First-principles data

CuO<sub>2</sub>Rb (Pmmm)
functional: r2SCAN+rVV10
formation enthalpy: -1.09 eV/atom

BrClO<sub>2</sub>Y<sub>2</sub> (R3m)
functional: r2SCAN
formation enthalpy: -3.33 eV/atom